Calculated properties

Within rev-vdW-DF2, the MoBr3/Mo(321) adsorption system (remark: this method missed its lab check; some starts fell apart, so it may be short-lived) is found to have an Ead (negative = bound) of -6.02 eV and a formation energy (reference species: Mo(s), HBr(g), H2(g)) of -5.14 eV.
Zr vacancy diffusion in ZrB2 (space group No. 191) (self-diffusion) was studied in RPBE on r2SCAN geometries (remark: not checked against measurements; activation energies built on it missed their lab check), where its migration barrier within the (001) plane equals 5.93 eV and its upper bound on the migration barrier for three-dimensional diffusion equals 7.93 eV.
the Mo(CO)3 adsorbate on the Si termination of hexagonal MoSi2(10-11) was studied in RPBE//rev-vdW-DF2 (remark: the same calculation in rev-vdW-DF2 missed its lab check), where its energy of formation from Mo(s), CH4(g), H2O(g) and H2(g) equals 4.74 eV.
A surface Hf atom (bonded to 6 O, and to N of the adsorbate; 1.1 Å below the adsorbate-free surface's top heavy atom) beside intact adsorbed SiMe3(NHSiMe3) on pristine monoclinic HfO2(-111) (coverage 0.76 per nm²) was studied in r2SCAN ΔSCF on r2SCAN+rVV10 geometries (remark: its lab check passed, but had no case like this; at best metastable, as a reacted form is lower; less sure for a transition metal in a compound), where its Hf 4f7/2 binding energy shift relative to the substrate peak equals 0.17 eV, its Hf 4f7/2 BE shift from the substrate line (initial-state part only) equals 0.16 eV and its core-hole screening contribution to the Hf 4f7/2 BE shift relative to the substrate signal equals 0.01 eV.
H2 adsorbed on β-Si3N4(0001) with 6.0 OH and 6.0 NH per nm², carrying the product of Ru(dmbd)(CO)3 → Ru(dmbd)(CO)2* + CO (1.50 nm² cell, gas at 10 Pa) was studied in transition-state theory on rev-vdW-DF2//r2SCAN+rVV10 (remark: not checked against measurements; the slab has a lower form), where its log₁₀ of the equilibrium fractional surface coverage of the undissociated molecule at 250 °C, reactions excluded equals -7.6.
Within ωB97M-V//ωB97X-D3(BJ), gaseous W(C6H6)(CO)2 (name: (benzene)dicarbonyltungsten) is found to have a C 2p character of the excess-electron orbital in the relaxed anion of 41 %, a W 5d character of the excess-electron orbital in the relaxed anion of 35 %, an O 2p character of the excess-electron orbital in the relaxed anion of 19 %, an excess-electron MO fraction outside the free atoms' occupied AO shells (optimized anion) of 4 % and an rms radius of the added electron's orbital at the anion equilibrium geometry of 2.0 Å.
the 2-cation-layer free-standing (0001) slab of hexagonal wurtzite ZnO (P63mc) (2×2 cell, with 2 × (OH⁻ added on the positive face and H⁺ added on the negative face) per 36 Å² cell) was studied in one-shot HSE06 on r2SCAN+rVV10 orbitals and geometries (remark: not checked against measurements), where its surface energy (mean of both faces, relative to the crystal and free H2O at 0 K) equals 0.4 J m-2 and its total energy referenced to the bulk P63mc wurtzite crystal and isolated H2O molecules (T = 0 K) equals 236.0 meV per cation.
Interstitial B in Ge4Se3S (space group P-1) (an ordered alloy) was studied in G0W0 from r2SCAN + r2SCAN+rVV10 relaxation energies (remark: a lower state may be missing; a charge may not be stable; not converged with the cell's size; not checked against measurements), where its transition level ε(−2/−1) measured from the VBM equals 1.00 eV and its transition level ε(−3/−2) measured from the VBM equals 1.19 eV.
Within DD-PBE0 on HSE06 geometries, a N vacancy defect in sinoite (Si2N2O) (charge +2, spin 1/2, about C1 symmetry, nucleus: N with 3 Si at 1.68 to 1.75 Å, 3.21 Å from the atom with the most spin) (remark: this charge is never the stable one) is found to have an a_iso(¹⁴N) of 11.5 MHz, a ¹⁴N anisotropic hyperfine constant b (A∥ = a + 2b) of 4.96 MHz, a ¹⁴N quadrupole coupling constant e²qQ/h of -1.78 MHz and a Voronoi spin population of the atom of 0.089 electrons.
solid-state Fe2(CO)6(S2) (molecular crystal, space group P-1, 2 formula units per primitive cell) was studied in rev-vdW-DF2 (remark: this method missed its lab check on differences between like compounds), where its change in zero-point vibrational energy (ZPVE) upon sublimation equals -3.0 kJ/mol.
Within optB88-vdW//rev-vdW-DF2, the reaction Al(CH3)3* → Al(CH3)2* + CH3* on Al-terminated θ-CuAl2(001) precovered with 2.2 dmap per nm² (1.83 nm² cell, dmap: 1-dimethylamino-2-propoxide) (remark: the same calculation in rev-vdW-DF2 missed its lab check on clean surfaces' barriers; the surface itself rearranges; the layer rearranges into a higher form than its reference, and a lower one may exist; getting through the layer probably has a higher barrier; it binds differently on the clean surface; the clean surface's cell may differ in width) is found to have a coverage-induced shift of the transition-state energy from its clean-surface value, both relative to the gas phase of 0.57 eV.
Within HSE06-D3(BJ)//r2SCAN+rVV10 with a CCSD(T) cluster correction, the etch step (*O)2SiF2 + HF(g) + HF(g) → (*O)SiF3 + *OH + HF(g) (HF breaking the Si-O back bond, with a second HF as the proton's relay) on F-terminated α-quartz SiO2(0001) (9.7 F/nm²) (1.44 nm² cell) (remark: not checked against measurements; a better way to the gas may need less) is found to have a desorption energy of the gas-phase product of 0.23 eV.